α-cristobalite SiO2(101) with 4.9 OCH3 per nm², C atom (in CH3; bonded to 3 H, and to C of the surface) of reacted AlMe3 (split into C2H6Al (on O) and C2H6 (with CH3 from the slab, with no bond to the surface)), coverage 0.61 per nm² by PBEsol ΔSCF on r2SCAN+rVV10 geometries (remark: not checked against measurements; other products may be lower) => shift in C 1s binding energy from that of C bonded to 3 H and Al in gaseous trimethylaluminum (TMA) -0.41 eV
clean (110) surface of molybdenum, C atom (in C2H6NSi; bonded to 3 H and N; one of 2 alike) of reacted SiH3(NMe2) (split into C2H6NSi (on Mo) and 3 × H (on Mo)), surface concentration Γ = 0.89 nm⁻² by r2SCAN ΔSCF on r2SCAN+rVV10 geometries (remark: not checked against measurements; other products may be lower; the hole is probably overscreened in this small cell; a charge-transfer final state, so the main line may lie higher) => core-level C 1s binding-energy shift (relative to C bonded to 3 H and N in gaseous SiH3(NMe2), after adding the adsorbate-free surface's work function) -1.11 eV, final-state (screening) part of the C 1s shift (relative to C bonded to 3 H and N in gaseous SiH3(NMe2), after adding the adsorbate-free surface's work function) -1.80 eV
clean (111) surface of palladium, C atom (bonded to H and 2 C, and to 2 Pd of the surface) of intact adsorbed Ru(EtCp)2, surface concentration Γ = 0.95 nm⁻² by r2SCAN ΔSCF on r2SCAN+rVV10 geometries (remark: not checked against measurements; partly dissociated, with a bond stretched by over 18%) => EB(C 1s) + Φ(adsorbate-free surface) − EB(C 1s of C bonded to H, 2 C and Ru in gaseous Ru(EtCp)2, heavy neighbors at 1.43, 1.43 and 2.18 Å) -0.41 eV, initial-state part of the C 1s shift (relative to C bonded to H, 2 C and Ru in gaseous Ru(EtCp)2, 1.43, 1.43 and 2.18 Å from its heavy neighbours, after adding the adsorbate-free surface's work function) 2.18 eV, final-state (screening) part of the C 1s shift (relative to C bonded to H, 2 C and Ru in gaseous Ru(EtCp)2, 1.43, 1.43 and 2.18 Å from its heavy neighbours, after adding the adsorbate-free surface's work function) -2.59 eV
α-Al2O3(0001) with mixed termination after chlorination, 5.1 terminal Cl and 5.1 bridging OH per square nanometre, C atom (in C9H21O3Ti; bonded to H, O and 2 C; one of 3 alike) of the adsorbed product of the step O-H* + Ti(OiPr)4 → O-Ti(OiPr)3* + iPrOH, surface concentration Γ = 0.73 nm⁻² by HSE06 ΔSCF on r2SCAN+rVV10 geometries (remark: not checked against measurements; the product may have lower forms) => core-level C 1s binding-energy shift (relative to C bonded to H, O and 2 C in gaseous Ti(OiPr)4) 1.38 eV
clean (0001) surface of titanium, C atom (in CO; bonded to O, and to 3 Ti of the surface) of reacted Mo(CO)6 (split into C4MoO4 (on Ti), C (on Ti), O (on Ti) and CO (on Ti)), surface concentration Γ = 0.84 nm⁻² by r2SCAN ΔSCF on r2SCAN+rVV10 geometries (remark: not checked against measurements; other products may be lower) => C 1s core-level shift (work function of the adsorbate-free surface added) with respect to C bound to O and Mo in gaseous molybdenum hexacarbonyl -5.22 eV, initial-state part of the C 1s shift (relative to C bonded to O and Mo in gaseous hexacarbonylmolybdenum, after adding the adsorbate-free surface's work function) -1.66 eV, final-state (screening) part of the C 1s shift (relative to C bonded to O and Mo in gaseous hexacarbonylmolybdenum, after adding the adsorbate-free surface's work function) -3.56 eV
surface-hydroxylated m-HfO2(-111) (2.3 OH_t and 2.3 OH_br per nm²), C atom (in C5H9O2; bonded to 3 H and C; one of 3 alike) of reacted tBuCOOH (split into C5H9O2 (on Hf) and H (on O)), surface concentration Γ = 0.76 nm⁻² by r2SCAN ΔSCF on r2SCAN+rVV10 geometries (remark: not checked against measurements; other products may be lower) => core-level C 1s binding-energy shift (relative to C bonded to 3 H and C in gaseous tBuCOOH, a mean over 3 such atoms) -0.59 eV, initial-state part of the C 1s shift (relative to C bonded to 3 H and C in gaseous tBuCOOH, a mean over 3 such atoms) 0.39 eV, final-state (screening) part of the C 1s shift (relative to C bonded to 3 H and C in gaseous tBuCOOH, a mean over 3 such atoms) -0.98 eV
clean RuAl(110), C atom (bonded to H, C and 2 Co, and to Al of the surface) of intact adsorbed dicobalt hexacarbonyl tert-butylacetylene, surface concentration Γ = 1.00 nm⁻² by RPBE ΔSCF on r2SCAN+rVV10 geometries (remark: not checked against measurements; partly dissociated, with a bond stretched by over 18%; at best metastable, as a reacted form is lower) => core-level C 1s binding-energy shift (relative to C bonded to H, C and 2 Co in gaseous CCTBA, after adding the adsorbate-free surface's work function) -1.54 eV
clean (110) surface of tantalum, C atom (in CH3In; bonded to 3 H and In) of reacted InMe3 (split into CH3In (on Ta) and 2 × CH3 (on Ta)), surface concentration Γ = 0.81 nm⁻² by RPBE ΔSCF on r2SCAN+rVV10 geometries (remark: not checked against measurements; other products may be lower; a charge-transfer final state, so the main line may lie higher) => EB(C 1s) + Φ(adsorbate-free surface) − EB(C 1s, C bonded to 3 H and In in gas-phase InMe3) -0.93 eV
clean (0001) surface of ruthenium, C atom (bonded to 3 H and N) of intact adsorbed HNEtMe, surface concentration Γ = 0.99 nm⁻² by r2SCAN ΔSCF on r2SCAN+rVV10 geometries (remark: not checked against measurements) => core-level C 1s binding-energy shift (relative to C bonded to 3 H and N in gaseous HNEtMe, after adding the adsorbate-free surface's work function) -0.65 eV, initial-state part of the C 1s shift (relative to C bonded to 3 H and N in gaseous HNEtMe, after adding the adsorbate-free surface's work function) 1.84 eV, final-state (screening) part of the C 1s shift (relative to C bonded to 3 H and N in gaseous HNEtMe, after adding the adsorbate-free surface's work function) -2.49 eV
clean (110) surface of tungsten, C atom (bonded to H and 2 C, and to W of the surface) of intact adsorbed HfCp(NMe2)3, surface concentration Γ = 0.88 nm⁻² by r2SCAN ΔSCF on r2SCAN+rVV10 geometries (remark: not checked against measurements; partly dissociated, with a bond stretched by over 18%) => core-level C 1s binding-energy shift (relative to C bonded to H, 2 C and Hf in gaseous HfCp(NMe2)3, after adding the adsorbate-free surface's work function) -0.89 eV, initial-state part of the C 1s shift (relative to C bonded to H, 2 C and Hf in gaseous HfCp(NMe2)3, after adding the adsorbate-free surface's work function) 1.77 eV, final-state (screening) part of the C 1s shift (relative to C bonded to H, 2 C and Hf in gaseous HfCp(NMe2)3, after adding the adsorbate-free surface's work function) -2.66 eV
clean GaAs(110), C atom (bonded to 2 H, C and Al; one of 2 alike) of intact adsorbed AlEt3, surface concentration Γ = 0.74 nm⁻² by PBEsol ΔSCF on r2SCAN+rVV10 geometries (remark: not checked against measurements; partly dissociated, with a bond stretched by over 18%) => C 1s binding energy minus that of C with bonds to 2 H, C and Al in triethylaluminium vapour -0.86 eV
clean (0001) surface of cobalt, C atom (in C6H14N; bonded to 3 H and C; one of 4 alike) of the adsorbed product of the step SiH3(NiPr2) → SiH3* + NiPr2*, surface concentration Γ = 1.19 nm⁻² by r2SCAN ΔSCF on r2SCAN+rVV10 geometries (remark: not checked against measurements; the product may have lower forms) => C 1s CLS (reference: C bonded to 3 H and C in SiH3(NiPr2) gas, adsorbate-free surface WF added) -0.84 eV, initial-state contribution to the C 1s core-level shift relative to C bonded to 3 H and C in gas-phase SiH3(NiPr2) (work function of the adsorbate-free surface added) 1.15 eV, core-hole relaxation part of the work-function-corrected ΔEB(C 1s) w.r.t. C attached to 3 H and C in gas-phase SiH3(NiPr2) (adsorbate-free surface's φ added) -1.99 eV
amorphous InGaZnO4 bearing 6.9 OH groups per square nanometer, C atom (in C6H16N2Zr; bonded to 3 H and N; one of 2 alike) of the adsorbed product of the step O-H* + O-Zr(NEtMe)3* → (O)2Zr(NEtMe)2* + HNEtMe (earlier: Zr(NEtMe)4 binds at O-H and loses NEtMe as HNEtMe), surface concentration Γ = 0.86 nm⁻² by HSE06 ΔSCF on r2SCAN+rVV10 geometries (remark: not checked against measurements; one small patch, and a learned potential made the glass; the surface is metastable, as it has a lower form; the product may have lower forms) => C 1s BE shift relative to the average over 4 C atoms with 3 H and one N neighbor in free Zr(NEtMe)4 molecules -0.54 eV
atomistic model 4 of SiO2 on the basal planes of 4H-SiC, C atom (bonded to 1 H at 1.07 Å and 3 Si at 1.82 to 1.85 Å; bonded to the added H; 1.5 Å into the 4H-SiC from the interface at the Si face (0001) of 4H-SiC) at a regular C-C bond with added 2 H (charge 0; 0.6 Å into the 4H-SiC from the interface at the Si face (0001) of 4H-SiC) in a stack by HSE06 ΔSCF (remark: atoms' shifts narrowly missed their lab check; one small model of the interface; the named bond stays whole, and another breaks) => C 1s CLS vs. the mean BE inside defect-free 4H-SiC -0.37 eV
4H-SiC, Ge at the Si position adjacent to P at the Si position, 4H polytype, charge +1, on the Si site with 4 C at 1.89 to 1.90 Å and the Si site with 4 C at 1.88 to 1.89 Å, atom: C with 1 P at 1.81 Å, 2 Si at 1.91 Å and 1 Ge at 1.99 Å, 1.8 Å from the defect by PBEsol ΔSCF on r2SCAN geometries (remark: such values missed their lab check) => C 1s XPS chemical shift vs. the equivalent site in the defect-free crystal 1.12 eV, ΔEB(C 1s) relative to the perfect-crystal C site average 1.14 eV
H-terminated Si(100)-(2×1) (one H per dimer atom), C atom (in C6H18N3Ti; bonded to 3 H and N; one of 6 alike) of the adsorbed product of the step Si-H* + Ti(NMe2)4 → Si-Ti(NMe2)3* + HNMe2, surface concentration Γ = 0.85 nm⁻² by HSE06 ΔSCF on r2SCAN+rVV10 geometries (remark: not checked against measurements; the product may have lower forms) => C 1s core-level shift referenced to C with 3 H neighbours and one N neighbour in Ti(NMe2)4 vapour, averaged over 8 such atoms 0.08 eV
ZnO(0001) (wurtzite, hydroxylated, 5.6 bridging OH/nm²), C atom (in C2H5Zn; bonded to 3 H and C) of reacted ZnEt2 (split into C2H5Zn (on O) and C2H5 (on Zn)), surface concentration Γ = 0.92 nm⁻² by HSE06 ΔSCF on r2SCAN+rVV10 geometries (remark: not checked against measurements; the slab has an unscreened polarization field; other products may be lower) => C 1s core-level shift (CLS) relative to C bonded to 3 H and C in gas-phase ZnEt2 -2.32 eV
clean (111) surface of copper, C atom (bonded to 3 H and C; one of 6 alike) of intact adsorbed SiH2(NHtBu)2, surface concentration Γ = 0.67 nm⁻² by r2SCAN ΔSCF on r2SCAN+rVV10 geometries (remark: not checked against measurements; the hole is probably overscreened in this small cell; a charge-transfer final state, so the main line may lie higher) => core-level C 1s binding-energy shift (relative to C bonded to 3 H and C in gaseous SiH2(NHtBu)2, after adding the adsorbate-free surface's work function) 0.11 eV, final-state (screening) part of the C 1s shift (relative to C bonded to 3 H and C in gaseous SiH2(NHtBu)2, after adding the adsorbate-free surface's work function) -1.13 eV
clean TiN(100), C atom (in C11H10Co2O5; bonded to O and 2 Co) of the adsorbed product of the step CCTBA → CO* + C11H10Co2O5* (CCTBA dissociates at its Co-C bond), surface concentration Γ = 0.86 nm⁻² by RPBE ΔSCF on r2SCAN+rVV10 geometries (remark: not checked against measurements; the product may have lower forms) => core-level C 1s binding-energy shift (relative to C bonded to O and Co in gaseous CCTBA, a mean over 6 such atoms, after adding the adsorbate-free surface's work function) -4.42 eV
bare β-Si3N4 (0001) surface, C atom (in C2H5; bonded to 2 H and C, and to Si of the surface) of reacted C2H6 (split into C2H5 (on Si) and H (on N)), surface concentration Γ = 0.67 nm⁻² by PBEsol ΔSCF on r2SCAN+rVV10 geometries (remark: not checked against measurements; the surface is metastable, as it has a lower form; other products may be lower) => chemical shift ΔEb of the carbon 1s binding energy relative to carbon bonded to 3 hydrogen atoms and to carbon in C2H6 vapour -1.49 eV
(2×1)-reconstructed Si0.5Ge0.5(100) with each dimer atom capped by a single Cl, C atom (in C2H6Al; bonded to 3 H and Al; one of 2 alike) of reacted AlMe3 (split into C2H6AlCl (with Cl from the slab, on Cl) and CH3 (on Si)), surface concentration Γ = 0.82 nm⁻² by HSE06 ΔSCF on r2SCAN+rVV10 geometries (remark: not checked against measurements; one random arrangement of the alloy; other products may be lower) => shift in C 1s binding energy from that of C bonded to 3 H and Al in gaseous trimethylaluminum (TMA) -0.96 eV
bare NiAl(110), C atom (bonded to 3 H and N; C-N 1.45 Å; one of 2 alike) of intact adsorbed Ti(NMe2)4, coverage 1.08 per nm² by PBEsol ΔSCF on r2SCAN+rVV10 geometries (remark: not checked against measurements; the hole is probably overscreened in this small cell; a charge-transfer final state, so the main line may lie higher) => core-level C 1s binding-energy shift (relative to C bonded to 3 H and N in gaseous Ti(NMe2)4, a mean over 8 such atoms, after adding the adsorbate-free surface's work function) 0.39 eV
gaseous diethyl ether (Et2O), C atom (bonded to 3 H and C; one of 2 alike), isolated molecule by all-electron r2SCAN ΔSCF on r2SCAN+rVV10 geometries => shift in C 1s core ionisation energy relative to carbon attached to 4 H in CH4 gas -0.22 eV
clean MgO(100), C atom (bonded to H, O and 2 C) of intact adsorbed iPrOH, surface concentration Γ = 0.71 nm⁻² by r2SCAN ΔSCF on r2SCAN+rVV10 geometries (remark: not checked against measurements) => ΔEB(C 1s) relative to C(H, O, 2 C) in gaseous iPrOH -0.95 eV, initial-state part of the C 1s shift (relative to C bonded to H, O and 2 C in gaseous iPrOH) 0.11 eV, final-state (screening) part of the C 1s shift (relative to C bonded to H, O and 2 C in gaseous iPrOH) -1.06 eV
dimerized Ge(100) (2×1) fully covered by OH/H pairs, one per dimer, with the OH groups in line along one side of the row, C atom (in C9H21O3Ti; bonded to 3 H and C; one of 6 alike) of the adsorbed product of the step O-H* + Ti(OiPr)4 → O-Ti(OiPr)3* + iPrOH, surface concentration Γ = 0.78 nm⁻² by r2SCAN ΔSCF on r2SCAN+rVV10 geometries (remark: not checked against measurements; the product may have lower forms) => core-level C 1s binding-energy shift (relative to C bonded to 3 H and C in gaseous Ti(OiPr)4) -0.66 eV, initial-state part of the C 1s shift (relative to C bonded to 3 H and C in gaseous Ti(OiPr)4) 0.37 eV, final-state (screening) part of the C 1s shift (relative to C bonded to 3 H and C in gaseous Ti(OiPr)4) -1.03 eV